DFT results

compound, symmetry, theory, remark, theoretical band gap [eV], lab value
Sc3AsTe3, "P63/m, hexagonal", hybrid DFT (HSE06), -, 0.00, -
TiTa4S10, R3m, hybrid DFT (HSE06), -, 0.00, "Ti0.2Ta0.8S2 (alloy): band gap 0 eV (a metal, no gap)"
CsAlSbH, "R3m, rhombohedral", r2SCAN+rVV10, -, 2.03, -
MnTiWO6, P-31c, hybrid DFT (HSE06), -, 3.30, -
C9H9N3O5, "P21, monoclinic", hybrid DFT (HSE06), -, 3.22, -
scandium tantalum cobalt antimonide (ScTaCo2Sb2), "Pmn21, orthorhombic", hybrid DFT (HSE06), -, 1.24, -
TlPr(SeO3)2, C2/c, hybrid DFT (HSE06), 4f levels left out, 4.84, -
Ti-Ag-Al compound TiAgAl, "Cmcm, orthorhombic", DFT (r2SCAN), -, 0.00, -